Simulation summary

Si-terminated tetragonal MoSi2(112) with one Mo atom 5.0 Å below the surface replaced by Cu
functional: BEEF-vdW on rescaled rev-vdW-DF2 geometries
remark: the same calculation in rev-vdW-DF2 missed its lab check on pure metals
substitution energy of Cu for Mo relative to bulk Cu and bulk Mo: 2.96 eV

Co/Si-terminated CoSi2(110) with one Si atom in the outermost plane replaced by W, structural relaxation displaces tungsten from the site
functional: rev-vdW-DF2
remark: this method missed its lab check on pure metals
substitution energy of W for Si relative to bulk W and bulk Si: 1.96 eV
E_seg (vs. equivalent site 3.8 Å deep, negative when this site is preferred): 0.93 eV

substitutional hafnium impurity on a host site 0.7 Å below the stepped (321) face of molybdenum
functional: rev-vdW-DF2
remark: this method missed its lab check on pure metals
substitution energy of Hf for Mo relative to bulk Hf and bulk Mo: -1.01 eV
E_seg (vs. equivalent site 4.0 Å deep, negative when this site is preferred): -0.55 eV

substitutional As impurity at a lattice site 1.8 Å beneath the (100) surface of Rh
functional: rev-vdW-DF2
remark: this method missed its lab check on pure metals
substitution energy of As for Rh (As referenced to gas-phase AsH3 minus 3/2 H2, Rh to solid Rh): -0.95 eV
E_seg (vs. equivalent site 3.7 Å deep, negative when this site is preferred): -0.14 eV

B in place of one Ti atom in the top plane of the Si/Ti-terminated C54-TiSi2(131) surface, off-site relaxation of B, indices for a cell with a < b < c
functional: BEEF-vdW on rescaled rev-vdW-DF2 geometries
remark: the same calculation in rev-vdW-DF2 missed its lab check on pure metals; metastable, as the impurity lies lower away from the site
substitution energy of B for Ti (B referenced to gas-phase BH3 minus 3/2 H2, Ti to solid Ti): 1.65 eV

As_Al in Al3Ta(110) (Al-terminated, top-plane site)
functional: RPBE on rescaled rev-vdW-DF2 geometries
remark: the same calculation in rev-vdW-DF2 missed its lab check on pure metals
substitution energy of As for Al (As referenced to gas-phase AsH3 minus 3/2 H2, Al to solid Al): -0.69 eV
E_seg (vs. equivalent site 5.3 Å deep, negative when this site is preferred): -1.31 eV

Cu-substituted Ru(0001) (one host atom replaced in the top layer)
functional: BEEF-vdW on rescaled rev-vdW-DF2 geometries
remark: the same calculation in rev-vdW-DF2 missed its lab check on pure metals
substitution energy of Cu for Ru relative to bulk Cu and bulk Ru: -0.02 eV
E_seg (vs. equivalent site 4.2 Å deep, negative when this site is preferred): -0.82 eV

Al/Ru-terminated RuAl(110) with one Ru atom 4.2 Å below the surface replaced by F, structural relaxation displaces fluorine from the site
functional: RPBE on rescaled rev-vdW-DF2 geometries
remark: the same calculation in rev-vdW-DF2 missed its lab check on pure metals
E_sub (F from HF(g) − ½H2(g), Ru to Ru(s)): 2.76 eV

Zn in place of one Pd atom 4.5 Å below the Pd(111) surface
functional: RPBE on rescaled rev-vdW-DF2 geometries
remark: the same calculation in rev-vdW-DF2 missed its lab check on pure metals
substitution energy of Zn for Pd relative to bulk Zn and bulk Pd: -1.47 eV

NbSi2(10-12) slab with one Ga atom substituted at the Nb site 3.3 Å below its Si-terminated surface
functional: rev-vdW-DF2
remark: this method missed its lab check on pure metals
substitution energy of Ga for Nb (Ga referenced to gas-phase GaH3 minus 3/2 H2, Nb to solid Nb): 1.89 eV
E_seg (vs. equivalent site 4.1 Å deep, negative when this site is preferred): -0.46 eV

Ni/Si-terminated NiSi(111) with one Si atom 0.3 Å below the surface replaced by Ti, unit cell with b < a < c, Ti leaves the site during geometry optimization
functional: rev-vdW-DF2
remark: this method missed its lab check on pure metals
substitution energy of Ti for Si relative to bulk Ti and bulk Si: 0.08 eV
E_seg (vs. equivalent site 4.9 Å deep, negative when this site is preferred): -0.46 eV

In_Si in WSi2(112) (tetragonal phase, Si termination, depth 0.5 Å)
functional: r2SCAN+rVV10 on rescaled rev-vdW-DF2 geometries
remark: the same calculation in rev-vdW-DF2 missed its lab check on pure metals
substitution energy of In for Si (In referenced to gas-phase InH3 minus 3/2 H2, Si to solid Si): -1.80 eV
E_seg (vs. equivalent site 4.4 Å deep, negative when this site is preferred): -2.13 eV

S in place of one Cu atom 3.7 Å below the Cu(110) surface
functional: BEEF-vdW on rescaled rev-vdW-DF2 geometries
remark: the same calculation in rev-vdW-DF2 missed its lab check on pure metals
incorporation energy of S in place of Cu (vs. gaseous H2S less H2 for S, crystalline Cu for the removed atom): 0.76 eV

Al/Ni-terminated NiAl(110) with one Ni atom 2.1 Å below the surface replaced by W
functional: rev-vdW-DF2
remark: this method missed its lab check on pure metals
W_Ni defect formation energy (μ_W from solid W, μ_Ni from ferromagnetic bulk Ni): 2.65 eV
E_seg (vs. equivalent site 4.2 Å deep, negative when this site is preferred): 0.22 eV

fluorine incorporated at one Sc lattice site 2.6 Å beneath the ScSi(010) surface (Sc-terminated), axes c < a < b, F relaxes off the site
functional: BEEF-vdW on rescaled rev-vdW-DF2 geometries
remark: the same calculation in rev-vdW-DF2 missed its lab check on pure metals
E_sub (F from HF(g) − ½H2(g), Sc to Sc(s)): 2.36 eV
E_seg (vs. equivalent site 4.8 Å deep, negative when this site is preferred): -0.09 eV

single Zr_Al defect 4.7 Å beneath the Al-terminated (001) surface of θ-CuAl2
functional: rev-vdW-DF2
remark: this method missed its lab check on pure metals
substitution energy of Zr for Al relative to bulk Zr and bulk Al: -0.52 eV

TaSi2(10-12) slab with one Ti atom substituted at the Ta site 0.8 Å below its Si-terminated surface
functional: BEEF-vdW on rescaled rev-vdW-DF2 geometries
remark: the same calculation in rev-vdW-DF2 missed its lab check on pure metals
substitution energy of Ti for Ta relative to bulk Ti and bulk Ta: -0.33 eV
E_seg (vs. equivalent site 4.2 Å deep, negative when this site is preferred): -0.16 eV

substitutional As impurity at a lattice site 4.4 Å beneath the (110) surface of W
functional: BEEF-vdW on rescaled rev-vdW-DF2 geometries
remark: the same calculation in rev-vdW-DF2 missed its lab check on pure metals
substitution energy of As for W (As referenced to gas-phase AsH3 minus 3/2 H2, W to solid W): 1.03 eV

Mo3Si(110) slab with one Br atom substituted at the Mo site 2.4 Å below its Si-terminated surface
functional: rev-vdW-DF2
remark: this method missed its lab check on pure metals; metastable, as a structure with a displaced host atom lies over 1 eV lower
E_sub (Br from HBr(g) − ½H2(g), Mo to Mo(s)): 4.58 eV
E_seg (vs. equivalent site 4.1 Å deep, negative when this site is preferred): 0.09 eV

single S-for-Al substitution 4.3 Å under the mixed Al–Rh termination of RhAl(110)
functional: RPBE on rescaled rev-vdW-DF2 geometries
remark: the same calculation in rev-vdW-DF2 missed its lab check on pure metals
incorporation energy of S in place of Al (vs. gaseous H2S less H2 for S, crystalline Al for the removed atom): 4.22 eV

PtSi(011) slab with one N atom substituted at the Pt site 1.0 Å below its Si-terminated surface, unit cell with b < a < c, N leaves the site during geometry optimization
functional: RPBE on rescaled rev-vdW-DF2 geometries
remark: the same calculation in rev-vdW-DF2 missed its lab check on pure metals
substitution energy of N for Pt (N referenced to gas-phase NH3 minus 3/2 H2, Pt to solid Pt): 2.41 eV
E_seg (vs. equivalent site 4.0 Å deep, negative when this site is preferred): -0.12 eV

Al/Ir-terminated IrAl(110) with one Ir atom 4.4 Å below the surface replaced by Ru
functional: RPBE on rescaled rev-vdW-DF2 geometries
remark: the same calculation in rev-vdW-DF2 missed its lab check on pure metals
substitution energy of Ru for Ir relative to bulk Ru and bulk Ir: 0.15 eV

B_Al in Al3Ti(110) (Al-terminated, top-plane site)
functional: RPBE on rescaled rev-vdW-DF2 geometries
remark: the same calculation in rev-vdW-DF2 missed its lab check on pure metals
substitution energy of B for Al (B referenced to gas-phase BH3 minus 3/2 H2, Al to solid Al): 0.59 eV
E_seg (vs. equivalent site 5.4 Å deep, negative when this site is preferred): -0.63 eV